According to r²SCAN, tetragonal CoHf2N2 (space group I4/mmm, tetragonal) has a total magnetic moment per atom of 0.16 μ_B/atom.
According to GGA-PBEsol, Pt2Ga3 (space group P-3m1) has a total magnetic moment per atom of 0.00 μ_B/atom.
According to r²SCAN, tetragonal LaMg4Ni2 (space group P4_2/mnm, tetragonal) has a total magnetic moment per atom of 0.00 μ_B/atom.
At the r2SCAN+rVV10 level, orthorhombic CsSrBr3 (space group Pnma, orthorhombic) shows a total magnetic moment per atom of 0.00 μ_B/atom.
According to r2SCAN+rVV10, TiP (space group P63/mmc) has a total magnetic moment per atom of 0.00 μ_B/atom.
According to r²SCAN, cubic Ru2MnSn (space group Fm-3m, cubic) has a total magnetic moment per atom of 0.00 μ_B/atom.
At the r2SCANh level, tetragonal Bi7Ga16PS32 (space group I4, tetragonal) shows a total magnetic moment per atom of 0.00 μ_B/atom.
According to r2SCAN+rVV10, orthorhombic V3SiN (space group Cmcm, orthorhombic) has a total magnetic moment per atom of 0.00 μ_B/atom.